When a neutral tellurium-on-selenium antisite (6-fold site) in Sb2SeTe2 (#1) (30-atom simulation cell, with respect to the elemental phases) is calculated with PBE+D3(BJ), the ΔE_f is 0.4 eV.